First-principles data

Q: What does r²SCAN give for NiTi2NbN5 (Cm)?
A: The largest atomic moment is 1.39 μB, the magnetisation is 0.00 T and the lead of parallel spins over the best other order is -38 meV per magnetic atom.

Task: estimate the r²SCAN result for GaMo3N5 (Cm, monoclinic) (remark: the magnetic order is undecided).
Answer: largest atomic moment 0.56 μB, magnetisation 0.02 T, size of the spin polarisation at Fermi level 24 % and lead of parallel spins over the best other order 0.0 meV per magnetic atom